[AM05] ordered Ba0.5Sr0.5NbO3 (Fm-3m): volume = 13.4 Å3/atom
[PET-OMat-S (machine-learned potential)] PrNiB2 (Amm2): volume = 15.0 Å3/atom
[HSE06] ordered LiMg0.5Hg0.5Sb (P-4m2): calculated band gap E_g = 0.73 eV
[evGW0@r²SCAN] HfSSe (P3m1): calculated minimum direct energy gap = 2.195 eV